compound, space group, case, method, remark, "lowest principal value of the elastic dipole (positive if it expands the crystal) (charge +2, Fermi level at the valence band top) [eV]", "middle principal value of the elastic dipole (positive if it expands the crystal) (charge +2, Fermi level at the valence band top) [eV]", "highest principal value of the elastic dipole (positive if it expands the crystal) (charge +2, Fermi level at the valence band top) [eV]"
4H-silicon carbide, P6_3mc, "nearest-neighbor V_C–O_C pair, in the energetically most favorable arrangement on its migration route", DFT-HSE06, a rival form or path lies close; not checked against measurements, -27.0, -3.1, 21.9